Calculated properties

Compound  Symmetry  Case  Theory  Remark  Result  lab value
LiBiSCl$_2$  Cmcm, No. 63  -  r²SCAN+D3(BJ)  doubtful  directional harmonic mean hole mass ⟨1/m$_h$*⟩⁻¹ 1.153 m_0  -
Ta3NbN4O4  Cm  -  r2SCAN meta-GGA  doubtful  directional harmonic mean hole mass ⟨1/m$_h$*⟩⁻¹ 1.203 m_0  -
SnGe$_2$SiO$_8$  C2/m, No. 12  +3% biaxial strain in the (001) plane, other dimensions held  r²SCAN+D3(BJ)  -  directional harmonic mean hole mass ⟨1/m$_h$*⟩⁻¹ 1.472 m_0  -
willemite-II Si3N4  I-43d  +1% biaxial strain in the (111) plane  GFN1-xTB (tight binding)  doubtful  directional harmonic mean hole mass ⟨1/m$_h$*⟩⁻¹ 2.245 m_0  -
GaAl2BN4  Pm  -  DFT (PBE)  -  directional harmonic mean hole mass ⟨1/m$_h$*⟩⁻¹ 0.609 m_0  -
Sn$_3$SiO$_8$  R-3, No. 148  +1% uniaxial strain along [11-20]  mBJ  doubtful  directional harmonic mean hole mass ⟨1/m$_h$*⟩⁻¹ 2.391 m_0  -
beta-sodium disulfide  -  +3% biaxial strain in the (0001) plane, other dimensions held  GLLB-SC  doubtful  directional harmonic mean hole mass ⟨1/m$_h$*⟩⁻¹ 1.375 m_0  -
W$_3$MoO$_{12}$  I4mm, No. 107  -3% biaxial strain in the (001) plane  DFT (PBEsol)  doubtful: the gap is so narrow that the bands may be inverted  directional harmonic mean hole mass ⟨1/m$_h$*⟩⁻¹ 1.538 m_0  -
paraelectric LiNbO3  R-3c  -  DFT (PBEsol)  -  directional harmonic mean hole mass ⟨1/m$_h$*⟩⁻¹ 1.793 m_0  -
Ca$_2$H$_3$PO$_6$  P-62m, No. 189  +1.2% uniaxial strain along [0001]  r2SCAN meta-GGA  doubtful  directional harmonic mean hole mass ⟨1/m$_h$*⟩⁻¹ 1.791 m_0  -
Hf$_2$SnO$_6$  P-3m1, No. 164  -  DFT (PBE)  -  directional harmonic mean hole mass ⟨1/m$_h$*⟩⁻¹ 0.941 m_0  -
In3GaAlN5  R3m  -  mBJ  -  directional harmonic mean hole mass ⟨1/m$_h$*⟩⁻¹ 0.464 m_0  -
Zn$_6$SSe$_5$  P3m1, No. 156  -  DFT (PBE)  -  directional harmonic mean hole mass ⟨1/m$_h$*⟩⁻¹ 0.283 m_0  -
Ga$_2$AlN$_3$  P3m1, No. 156  +1.5% biaxial strain in the (0001) plane  DFT (PBE)  -  directional harmonic mean hole mass ⟨1/m$_h$*⟩⁻¹ 0.524 m_0; strain energy E$_s$ 6.480 meV per atom; avg. in-plane stress (+ = tension) 5.966 GPa  -
Bi$_2$OSeCl$_2$  P-4m2, No. 115  -  DFT (PBEsol)  -  directional harmonic mean hole mass ⟨1/m$_h$*⟩⁻¹ 0.643 m_0  -
Cd$_3$Be$_3$S$_5$Se  P3m1, No. 156  -  DFT (PBEsol)  -  directional harmonic mean hole mass ⟨1/m$_h$*⟩⁻¹ 0.554 m_0  -
α-rhombohedral boron  -  -2.4% biaxial strain in the (10-10) plane, other dimensions held  DFT-LDA  -  directional harmonic mean hole mass ⟨1/m$_h$*⟩⁻¹ 0.273 m_0  unstrained B (β-rhombohedral, R-3m): hole mass = 1.8 m_e
germanium carbide (GeC)  F-43m, No. 216  on the lattice of SiC  DFT (PBEsol)  -  directional harmonic mean hole mass ⟨1/m$_h$*⟩⁻¹ 0.373 m_0; G$_{Hill}$ 171.0 GPa; E$_{VRH}$ 435.8 GPa; elastic stiffness coefficient c$_{11}$ 465.0 GPa; elastic stiffness coefficient c$_{12}$ 250.0 GPa  -
BiTaSe$_4$  I4$_1$/a, No. 88  -  DFT-LDA  -  directional harmonic mean hole mass ⟨1/m$_h$*⟩⁻¹ 0.472 m_0  -
BST50 (BaSrTi$_2$O$_6$)  P4/mmm, No. 123  -  DFT (PBE)  doubtful  directional harmonic mean hole mass ⟨1/m$_h$*⟩⁻¹ 1.173 m_0  -
TiSiC$_2$  P3m1, No. 156  -  DFT-LDA  doubtful  directional harmonic mean hole mass ⟨1/m$_h$*⟩⁻¹ 0.710 m_0  -
Mg3Cd3Zn2S8  C2/m  -  GLLB-SC  -  directional harmonic mean hole mass ⟨1/m$_h$*⟩⁻¹ 0.606 m_0  -
SiO2  P6222  +0.75% uniaxial strain along [1-100]  DFT-LDA  doubtful  directional harmonic mean hole mass ⟨1/m$_h$*⟩⁻¹ 2.411 m_0  -
inverse spinel magnesium orthostannate  Imma, No. 74  +4.5% shear strain between [010] and [001]  DFT (PBE)  doubtful  directional harmonic mean hole mass ⟨1/m$_h$*⟩⁻¹ 2.156 m_0  -